Calculated properties

| Formula | Case | Theory | Remark | Result |
|---|---|---|---|---|
| polar orthorhombic (Pca21) ZrO2 with Y on 6.25% of the cation sites, Ti on 3.12% of the cation sites and compensating vacancies on 1.56% of the O sites | stress-free, one quasi-random Zr29Y2TiO63 cell, lowest unconstrained path found for polarization reversal in 32 formula units | HSE06 on r²SCAN+rVV10 geometries | - | theoretical VBM–CBM gap (at the transition state) 4.65 eV |
| H/Si(100)-(2×1) at one H per dimer atom | reaction MoCl5 → MoCl5* (in which the surface's Si-Si bond parts), 1.18 nm² supercell, gas pressure 10 Pa | transition-state theory on optB88-vdW//r²SCAN+rVV10 | r2SCAN+rVV10 missed its lab check on sticking probabilities; a spin crossing wasn't calculated; a structure isn't fully relaxed; other bonds change too; the product can fall back, so it assumes a further step that takes 1 s; with estimated vibrations | log10 of the net turnover frequency in s⁻¹ at 150 °C, neglecting competing reactions -10.7; log10 of the net turnover frequency in s⁻¹ at 250 °C, neglecting competing reactions -11.2; log10 of the net turnover frequency in s⁻¹ at 350 °C, neglecting competing reactions -11.5; log10 of the net turnover frequency in s⁻¹ at 450 °C, neglecting competing reactions -11.8 |
| isolated neutral H–Pd diatomic system | lowest-energy electronic solution found, vs. two non-interacting atoms | scalar-relativistic r²SCAN | not checked against measurements | interaction energy at a separation of 1.2 Å -1.267 eV; interaction energy at a separation of 1.3 Å -2.166 eV |
| amorphous form of InGaZnO$_{4}$ | Ga atom (bonded to 4 O; 3.24 Å from the defect) at an O vacancy holding one H (charge -1; as H on metal; the missing O was bonded to 2 In, 1 Ga and 1 Zn; nearest metals In at 1.6 Å, In at 2.0 Å, Zn at 2.2 Å, Ga at 3.3 Å and Ga at 3.4 Å) | DFT (r2SCAN) | not checked against measurements; a learned potential made the glass; metals trap two of the electrons, and in HSE06 such forms are almost never as stable as charge +1; without the cell's charged background, about 0.2 eV higher per unit of positive charge; with the core hole its sign may differ | initial-state Ga 1s core-level shift (CLS) from the mean Ga binding energy in the defect-free film -0.10 eV; ΔE$_{B}$(Ga 1s, initial state) with respect to the same site in the defect-free cell 0.16 eV |
| organosilicate glass (SiCOH) with two methyl groups to three Si (modelled as Si27C18O45H54) | one H2O molecule, at one cell's bottleneck, centred 2.19 Å from the nearest atom of the undisturbed glass, closest contact H to H 2.23 Å, at the transition state | r²SCAN+rVV10 | the glass is a bond-switching model; a lower path may be missing; the top is approximate, as no saddle converged | net charge of the molecule from Bader analysis 0.00 e; internuclear distance of the longest bond in the molecule 0.967 Å; largest shift in position of a host atom 0.30 Å; energy cost of deforming the glass 0.04 eV |
| CH$_{3}$-functionalized a-SiO$_{2}$ with 4.1 Si-CH$_{3}$ sites per nm² | O atom (in a molecule with no bond to the surface; bonded to H and C; donating an H bond to O) of intact adsorbed hexafluoroacetylacetone (enol), areal coverage of 0.69 per square nanometer | r²SCAN+rVV10 | one small patch, and a learned potential made the glass; at best metastable, as a reacted form is lower | O–H bond length 1.00 Å; O–C bond length 1.30 Å; H-to-acceptor separation in the H bond donated to oxygen 1.69 Å; height above the topmost non-hydrogen atom of the adsorbate-free surface -2.7 Å |
| bare Mo(110) | reaction Mo(cht)(CO)3 → Mo(cht)(CO)2* + CO* (Mo(cht)(CO)3 = tricarbonyl(cycloheptatriene)molybdenum) at a full inhibitor layer of acetylacetone (enol) (bound by Hacac → C5H7O2* + ½ H2; 3.3 per nm²), 1.54 nm² cell | optB88-vdW//r²SCAN+rVV10 | not checked against measurements; from a constrained structure, not a true saddle | E$_{TS}$ − E(separated reactants) 3.03 eV; activation energy from the adsorbed state 3.84 eV; ΔE$_{TS}$ = E$_{TS}$(with inhibitor) − E$_{TS}$(without inhibitor), best site on each surface 7.67 eV |
| H$_{3}$PO$_{4}$-mediated aqueous Si–N bond hydrolysis in the Si(OSiH$_{3}$)$_{2}$(NH$_{2}$)-NHSiH$_{3}$ cluster model of SiO_xN_y | 3 extra explicit H2O, [etchant] = 1 M, associative pathway | ωB97M-V/SMD//B3LYP-D4 | this method missed its lab check | ΔE$_{el}$(separated reactants → product complex) -115.5 kJ mol⁻¹ |